## Σ15 (5-12)[11-2] symmetric tilt grain boundary in diamond-cubic Si
hybrid DFT (HSE06) results
remark: not checked against measurements; may depend on the cell's size
grain boundary energy per unit area: 0.808 J/m^2

## the asymmetric 21.8° grain boundary (1 -5 3)/(1 -17 5) (Σ21) in CsCl-type IrAl
DFT (r2SCAN) results
remark: not checked against measurements
grain boundary energy per unit area: 1.64 J/m^2

## Σ61 (954)[-111] symmetric tilt grain boundary in fcc Ir
DFT (PBEsol) results
remark: the same calculation in r2SCAN missed its lab check
grain boundary energy per unit area: 1.671 J/m^2

## the (50-52)[1-210] symmetric tilt grain boundary in hcp Ru
RPBE results
remark: the same calculation in r2SCAN missed its lab check
grain boundary energy per unit area: 1.534 J/m^2

## Σ61 (650)[001] symmetric tilt grain boundary in fcc Rh
RPBE results
remark: the same calculation in r2SCAN missed its lab check; a lower structure may exist; may depend on the cell's size
grain boundary energy per unit area: 0.978 J/m^2

## the Σ55 (9-52)[11-2] symmetric tilt grain boundary in bcc W
DFT (PBEsol) results
remark: the same calculation in r2SCAN missed its lab check
grain boundary energy per unit area: 2.788 J/m^2

## (31-43) twin interface in TaN (WC type)
DFT (r2SCAN) results
remark: not checked against measurements; a lower structure may exist
grain boundary energy per unit area: 3.528 J/m^2
excess volume per unit area: 0.68 Å

## bcc Mo grain boundary (Σ13, symmetric tilt, plane (510), rotation axis [001])
DFT (r2SCAN) results
remark: this method missed its lab check
grain boundary energy per unit area: 1.951 J/m^2
excess volume per unit area: 0.22 Å

## Σ21 (4-21)[11-2] symmetric tilt grain boundary in rock-salt HfN
DFT (r2SCAN) results
remark: not checked against measurements
grain boundary energy per unit area: 1.758 J/m^2
excess volume per unit area: 0.65 Å

## Σ83 (119)[1-10] symmetric tilt grain boundary in fluorite CoSi2
RPBE results
remark: not checked against measurements; may include another fault beside the boundary; a lower structure may exist
grain boundary energy per unit area: 0.945 J/m^2

## (102) twin boundary in monoclinic ZrO2
DFT (r2SCAN) results
remark: not checked against measurements
grain boundary energy per unit area: 0.981 J/m^2
excess volume per unit area: 0.29 Å

## (20-21)[1-210] STGB in hcp Re
RPBE results
remark: the same calculation in r2SCAN missed its lab check
grain boundary energy per unit area: 0.908 J/m^2

## asymmetric 52.2° grain boundary (5 -11 3)/(-5 -9 7) (Σ31) in CsCl-type NiAl
DFT (r2SCAN) results
remark: not checked against measurements; may depend on the cell's size
grain boundary energy per unit area: 1.28 J/m^2

## the Σ27 (552)[1-10] symmetric tilt grain boundary in bcc Nb
DFT (PBEsol) results
remark: the same calculation in r2SCAN missed its lab check
grain boundary energy per unit area: 1.312 J/m^2

## Σ13 (001) twist grain boundary in fcc Al
DFT (PBEsol) results
remark: the same calculation in r2SCAN missed its lab check
grain boundary energy per unit area: 0.395 J/m^2

## WSi2 (C11b) (211) twin boundary
DFT (r2SCAN) results
remark: not checked against measurements
grain boundary energy per unit area: 1.596 J/m^2
excess volume per unit area: 0.22 Å

## asymmetric 61.9° grain boundary (1 -5 5)/(-7 -1 1) (Σ17) in CsCl-type OsAl
DFT (PBEsol) results
remark: not checked against measurements
grain boundary energy per unit area: 1.46 J/m^2

## (332)[1-10] STGB in β-Sn
DFT (PBEsol) results
remark: the same calculation in r2SCAN missed its lab check; sensitive to the k-points
grain boundary energy per unit area: 0.285 J/m^2

## the Σ3 (11-1)/(-1-15)[1-10] asymmetric tilt grain boundary in rock-salt TiN
DFT (r2SCAN) results
remark: not checked against measurements; a lower structure may exist
grain boundary energy per unit area: 2.471 J/m^2
excess volume per unit area: 0.64 Å

## Σ11 (113)[1-10] symmetric tilt grain boundary in rock-salt TaC
RPBE results
remark: not checked against measurements
grain boundary energy per unit area: 1.752 J/m^2

## Σ21 (4-21)[11-2] symmetric tilt grain boundary in rock-salt MgO
DFT (r2SCAN) results
remark: not checked against measurements
grain boundary energy per unit area: 2.379 J/m^2
excess volume per unit area: 1.06 Å

## the asymmetric 44.4° grain boundary (1 -11 5)/(-1 -1 1) (Σ21) in CsCl-type RuAl
DFT (r2SCAN) results
remark: not checked against measurements
grain boundary energy per unit area: 1.81 J/m^2

## (31-41) twin boundary in hcp Os
RPBE results
remark: the same calculation in r2SCAN missed its lab check
grain boundary energy per unit area: 2.303 J/m^2

## Σ21 (4-21)[11-2] symmetric tilt grain boundary in fcc Ag
DFT (r2SCAN) results
remark: this method missed its lab check
grain boundary energy per unit area: 0.502 J/m^2
excess volume per unit area: 0.28 Å

## the asymmetric 33° grain boundary (-7 7 -2)/(-5 5 -6) in θ-CuAl2
DFT (PBEsol) results
remark: not checked against measurements; may depend on the cell's size
grain boundary energy per unit area: 0.56 J/m^2

## [11-2]-axis Σ59(7-13) STGB in face-centred cubic copper
DFT (PBEsol) results
remark: the same calculation in r2SCAN missed its lab check
grain boundary energy per unit area: 1.070 J/m^2

## Σ59 (7-13)[11-2] symmetric tilt grain boundary in diamond-cubic Ge
hybrid DFT (HSE06) results
remark: not checked against measurements
grain boundary energy per unit area: 0.634 J/m^2

## (021) twin boundary in monoclinic HfO2
DFT (r2SCAN) results
remark: not checked against measurements
grain boundary energy per unit area: 1.268 J/m^2
excess volume per unit area: 0.18 Å

## (20-23) twin interface in MoP (WC type)
DFT (PBEsol) results
remark: not checked against measurements
grain boundary energy per unit area: 1.195 J/m^2

## the (11-25) twin boundary in WC-type WC
RPBE results
remark: not checked against measurements
grain boundary energy per unit area: 3.615 J/m^2

## Σ51 (772)[1-10] symmetric tilt grain boundary in bcc Ta
RPBE results
remark: the same calculation in r2SCAN missed its lab check; may depend on the cell's size
grain boundary energy per unit area: 1.226 J/m^2

## Σ13 [001](510) symmetric tilt boundary in CsCl-type RhAl
DFT (PBEsol) results
remark: not checked against measurements
grain boundary energy per unit area: 1.317 J/m^2